## SrMnO3 in I4/mcm
RPBE results
remark: doubtful: it includes the strain energy of another functional's geometry
ΔEf: -2.2 eV per atom

## PbCaHf2O6 in I-42m
r2SCAN results
ΔEf: -3.3 eV per atom

## ScBiMn2O6 in R3
PBEsol results
remark: doubtful: it includes the strain energy of another functional's geometry
ΔEf: -2.1 eV per atom

## InGaAlSb3 in P3m1
PBEsol+D3 results
ΔEf: -0.1 eV per atom

## Ba3SrTaNbO9 in P3m1
PBEsol results
ΔEf: -3.0 eV per atom

## ordered Hf0.5Zr0.5WO4 in C222
RPBE results
remark: doubtful: it includes the strain energy of another functional's geometry
ΔEf: -2.3 eV per atom

## FeNiSbCl in P3m1
PBEsol results
ΔEf: 0.1 eV per atom

## GaSc3O6 in R3
LDA results
remark: doubtful: it includes the strain energy of another functional's geometry
ΔEf: -3.4 eV per atom

## AuGaSTe in Fmmm
PBEsol results
ΔEf: 0.1 eV per atom

## HfWCN in P3m1
PBEsol results
ΔEf: -0.7 eV per atom

## ordered InTe0.5Se0.25S0.25 in P3m1
PET-MAD-S 1.6 (machine-learned potential) results
remark: doubtful: it includes the strain energy of another functional's geometry
ΔEf: -0.6 eV per atom

## ordered KCl0.5I0.5 in R-3m
MACE-MPA-0 (machine-learned potential) results
ΔEf: -1.8 eV per atom

## ordered Hf0.25Zr0.25Ti0.5Si2 in C222
LAK results
remark: doubtful: it includes the strain energy of another functional's geometry
ΔEf: -0.4 eV per atom

## Ru2IrNi in Pmm2
r2SCAN results
remark: doubtful: it includes the strain energy of another functional's geometry
ΔEf: 0.1 eV per atom

## TiBiO3 in Pm-3m
r2SCAN results
ΔEf: -2.1 eV per atom

## ordered Ge0.75Si0.25 in R3m
rev-vdW-DF2 results
ΔEf: 0.0 eV per atom